rhombohedral GePTe3 [R-3, no. 148] / r2SCAN+D3(BJ) (remark: doubtful: it relaxed to a cell whose proportions differ from the given one's by over 8%) / hole effective mass (harmonic mean over directions): 0.510 m0